DFT results

Mg2MoO5 (space group Cmcm, No. 63) by GGA-PBEsol -> mean electron mass 1.34 electron masses
ordered BeSnP1.5As0.5 (space group C2, No. 5) by HSE06 -> mean electron mass 0.33 electron masses
C10H8Cl2F2N2Pt (space group P-1) by HISS -> mean electron mass 2.77 electron masses
O6PbSc2Zr (space group R32, No. 155) by r²SCAN (remark: doubtful) -> mean electron mass 0.78 electron masses
Al2GaSe3 (space group C2/m, No. 12) by r2SCAN-L (remark: doubtful) -> mean electron mass 0.36 electron masses
C6H22Br4N2Sn (space group P-1, No. 2) by vdW-DF-cx -> mean electron mass 1.12 electron masses
zinc blende Si0.5Ge0.5 (space group F-43m, No. 216), uniaxially strained by +2% along [001] by GGA-PBEsol -> mean electron mass 0.27 electron masses
Cd2SSe5Zn4 (space group Cm, No. 8) by r²SCAN -> mean electron mass 0.12 electron masses
S9Sb2Si3 (space group P6_3/m, No. 176), biaxially strained by +2% in the (0001) plane by GLLB-SC -> mean electron mass 0.87 electron masses
MgTiO3 (space group R-3c) by r²SCAN (remark: doubtful) -> mean electron mass 1.00 electron masses
ordered MgSe0.125Te0.875 (space group Pmm2, No. 25) by GGA-PBEsol -> mean electron mass 0.19 electron masses
Al2As3Ga (space group P3m1, No. 156) by MGGAC -> mean electron mass 0.34 electron masses
F6HgP6Zn2 (space group C2/m, No. 12) by vdW-DF3-opt1 -> mean electron mass 0.21 electron masses
C2H4N2Se2 (space group P21/c) by HISS+SOC -> mean electron mass 1.03 electron masses
C10H14MgN4O8 (space group P-1, No. 2), under 2 GPa pressure by LDA (remark: doubtful) -> mean electron mass 2.14 electron masses
ordered CaPbSb0.5P0.5As (space group P1, No. 1) by r²SCAN -> mean electron mass 1.05 electron masses